Simulation summary

Within HSEsol, SnInLiSe4 (I2_12_12_1) is found to have a magnetic moment of 0.00 μB per atom.
LiGaAl2As2Se2 (P-4m2) was studied in r²SCAN, where its magnetic moment equals 0.00 μB per atom.
Be2Sc2C2S (P6_3/mmc) was studied in r²SCAN, where its magnetic moment equals 0.00 μB per atom.
rock-salt GdO was studied in r²SCAN, where its magnetic moment equals 0.00 μB per atom.
Within r²SCAN, BaCo2SnN2 (Pmmn) is found to have a magnetic moment of 0.00 μB per atom.
Within r²SCAN+rVV10, NbS3-HP (P2_1/m) is found to have a magnetic moment of 0.00 μB per atom.
AlIBr2 (P3_112) was studied in r²SCAN, where its magnetic moment equals 0.00 μB per atom.
Within r²SCAN+rVV10, TiHfSbSe6 (P2/m) is found to have a magnetic moment of 0.00 μB per atom.
PtZnO2 (Pc) was studied in r²SCAN, where its magnetic moment equals 0.00 μB per atom.
In3YN4 (Pmn2_1) was studied in r²SCAN, where its magnetic moment equals 0.00 μB per atom.
Within r²SCAN, AlIn5O4 (R-3m) is found to have a magnetic moment of 0.00 μB per atom.
P2O5 (C2) was studied in B3LYP, where its magnetic moment equals 0.00 μB per atom.